Computed values

Q: What does rev-vdW-DF2 give for monoclinic Hf$_5$Te (C2/m)?
A: The calculated energy gap is 0.00 eV.